r2SCAN+U run on Li2Co3TeO8 (C2/m) finished: magnetic moment = 0.21 μ_B/atom